| Compound | Space group | Case | Theory | Remark | Result |
|---|---|---|---|---|---|
| AgGaBr2I2 | P1 | neutral vacant Ag site (Va_Ag), 30-atom simulation cell, with respect to the elemental phases | HSE06 | doubtful: it includes the strain energy of another functional's geometry | formation energy 1.98 eV |
| ruthenium silicide Ru2Si | Pnma | substitutional Cd on the Ru site (Cd_Ru) (site 2 of 2), 1/16 substitution | r2SCAN+rVV10 | - | density of states within about 0.4 eV of the Fermi level 0.702 states/eV per atom |
| RuNi4 intermetallic | Immm | - | BEEF-vdW | - | density of states within about 0.2 eV of the Fermi level 1.559 states/eV per atom |
| PdP2S6 | C2 | two-dimensional structure, layer count 3 | r2SCAN+D3(BJ) | - | electron affinity 5.62 eV |
| triclinic copper tungstate | P-1 | - | AM05 | not the ground state | net magnetic moment 0.02 μB/atom |
| potassium sodium gallium hydride KNa2GaH6 | Fm-3m | - | LDA | doubtful: it includes the strain energy of another functional's geometry | energy of mixing from K3GaH6 and Na3GaH6 in the Fm-3m structure 123.3 meV/atom |
| hafnium zirconium rhodium antimonide Hf3Zr3RhSb2 | P31m | substitutional Ta on the Hf site (Ta_Hf), 1/9 substitution | SCAN+rVV10 | - | density of states within about 0.4 eV of the Fermi level 0.689 states/eV per atom |
| cadmium copper oxide CdCu2O3 | P2/m | - | BLYP | - | volume 12.8 Å³/atom |
| La5Zn4Al intermetallic | P4/mmm | - | PBEsol | - | lowest optical phonon at the zone centre (negative if imaginary) 41.80 cm⁻¹ |
| calcium rhodium boride Ca2Rh6B | Fm-3m | (111) facet, 14.0-Å-thick slab | LDA | - | theoretical band gap 0.00 eV |
| CrFe5Al4 intermetallic | P4/mmm | (110) facet, 8.0-Å-thick slab | PBEsol | doubtful | surface energy 2.46 J/m2 |
| L12 Fe3Ga | - | substitutional Nb on the Ga site (Nb_Ga), 1/8 substitution | PBEsol+DMFT | - | largest lasting moment of a d shell in the paramagnet 1.797 μB; largest instantaneous moment of a d shell 2.328 μB |
| Sc2W2C3 | C2/m | (001) surface, 10.3 Å film | LDA | - | work function 4.58 eV |
| calcium platinum germanide Ca3Pt2Ge3 | P21/m | neutral vacant Ca site (Va_Ca) (9-fold site), 32-atom supercell | PBEsol | - | density of states within about 0.4 eV of the Fermi level 0.506 states/eV per atom |
| Ba2In2O5 (barium indate) | Pmm2 | neutral vacant O site (Va_O) (site 4 of 4), 36-atom simulation cell, with respect to the elemental phases | HSE06 | doubtful: it includes the strain energy of another functional's geometry | formation energy 2.60 eV |
| Zr2Ti4TaMoGe4 | I4mm | - | PET-MAD-S 1.6 (machine-learned potential) | - | transverse speed of sound in a polycrystal 2.550 km/s; elastic Debye temperature 331.9 K |
| Zn7Al intermetallic | I4/mmm | (100) facet, 7.7-Å-thick slab | r²SCAN | - | mean distance to the nearest neighbour 2.704 Å; distance between the film's outermost nuclei 6.165 Å; shortest distance between two atoms 2.672 Å |
| sodium silver thallium selenide NaAg2TlSe2 | P-3m1 | substitutional As on the Se site (As_Se), 1/18 substitution | SCAN+rVV10 | doubtful: it includes the strain energy of another functional's geometry | substitution energy 1.26 eV |
| hafnium germanide Hf2Ge | I4/mcm | substitutional Ti on the Hf site (Ti_Hf), 1/16 substitution | SevenNet-l3i5 (machine-learned potential) | - | substitution energy 0.25 eV |
| zircon-type yttrium orthovanadate | - | substitutional Pt on the vanadium site (Pt_V), Pt doping level: 16.7% | LDA+U | - | theoretical gap between filled and empty levels 0.323 eV |
| vanadium phosphide V3P | Pm-3n | neutral vacant vanadium site (Va_V), 32-atom supercell, V-rich conditions | HSE06 | doubtful: it includes the strain energy of another functional's geometry | formation energy 2.94 eV |
| rubidium potassium iodide RbK2I3 | Immm | substitutional Cs on the K site (Cs_K), 1/10 substitution | PET-MAD-S 1.6 (machine-learned potential) | - | substitution energy -0.04 eV |
| SrSnO3 (strontium stannate) | C2221 | substitutional F on the O site (F_O) (site 1 of 4), 1/24 substitution | SevenNet-l3i5 (machine-learned potential) | - | substitution energy -0.73 eV |
| scandium titanium platinum nitride ScTi2PtN | I4/mcm | (100) facet, 8.5-Å-thick slab | r2SCAN+SOC | - | density of states within about 0.2 eV of the Fermi level 0.560 states/eV per atom |